First-principles data

## ZnCdCu4O6 (Pmm2)
DFT-PBEsol results
density of states N(E) averaged over approximately EF ± 0.4 eV: 0.321 states/eV per atom
shear modulus (VRH average): 31.67 GPa
polycrystalline Young's modulus (Hill): 85.03 GPa
isotropic Poisson ratio (VRH): 0.343
polycrystalline longitudinal sound velocity: 4.438 km s⁻¹
isotropic aggregate VS: 2.172 km s⁻¹